Calculated properties

1. hexagonal Ba3Co(CN)3 in P63/m, no. 176: HSE06 calculated band gap 1.18 eV
2. trigonal AgNiRuF6 in P-31c, no. 163: HSE06 calculated band gap 2.66 eV
3. Ca5Mg19Si12 in P-62m: HSE06 calculated band gap 0.00 eV
4. triclinic Y11Ir5O28 in P1, no. 1: HSE06 calculated band gap 0.35 eV